DFT results

We ran N12 on the (101) tetragonal intermetallic Sc$_3$Pd$_2$ surface (space group No. 123) (12.8 Å film) and found that its electron work function is 3.5 eV.

We ran r2SCAN+rVV10 on a freestanding sheet of monoclinic manganese cobalt nickel selenide MnCoNiSe$_3$ (space group No. 11) (1 layer) (remark: doubtful) and found that its electron work function is 5.2 eV.